First-principles data

[PET-MAD-S 1.6 (machine-learned potential)] Mg2Sc2Nb in I4/mmm: elastic tensor component C44 = 45.70 GPa, Poisson's ratio (Voigt–Reuss–Hill average) = 0.297, polycrystalline longitudinal sound velocity = 5.038 km/s, polycrystalline shear wave velocity = 2.709 km/s, Debye temperature from elastic constants = 320.3 K
[PBEsol] NaGaAs in C2/m: cell volume per atom = 23.0 A^3/atom
[LDA] hexagonal Fe4PtNi in #191: net spin moment = 1.37 Bohr magnetons per atom
[rVV10] C4H6Te4 in P21/c (remark: doubtful: the cells may differ in a second way, such as a distortion that only some of them made, so their differences needn't come from the stated change): isotropic shear modulus μ (Hill approximation) = 8.15 GPa, E_Hill = 21.56 GPa
[r²SCAN] hexagonal Ba2NiSi3 in #189: ΔHf = -0.56 eV per atom
[EAM (force field)] orthorhombic PtNi2Cu3 in #38: lowest optical phonon frequency at Γ (imaginary shown as negative) = 79.08 cm^-1
[HSE06] MoVSeTe3 in P3m1 (remark: doubtful: it includes the strain energy of another functional's geometry): ΔHf = -0.47 eV per atom
[PET-OMat-S (machine-learned potential)] cubic CoAg3 in #221: polycrystalline longitudinal sound velocity = 3.648 km/s, polycrystalline shear wave velocity = 1.627 km/s, Debye temperature from elastic constants = 215.1 K
[r²SCAN] cubic MnFe11Ir4 in #221, (001) in-plane biaxial strain of +1.6%: DOS within ~0.4 eV of EF = 0.579 states/eV per atom, electron spin polarization in an energy window around EF = -40.65 %, maximum local spin moment = 3.578 μ_B, E(ε) − E(0) = 5.045 meV/atom, avg. in-plane stress (+ = tension) = 3.883 GPa
[SOGGA] Sc4AsSb2Bi in P2/m, at 1.5 GPa: DOS within ~0.2 eV of EF = 0.194 states/eV per atom
[r2SCAN+D3(BJ)] orthorhombic C2N2Se3 in #62, at 2 GPa (remark: doubtful): directionally averaged hole effective mass (harmonic mean) = 1.173 mₑ
[r²SCAN] trigonal WTaCo8Al2 in #156: net spin moment = 1.04 Bohr magnetons per atom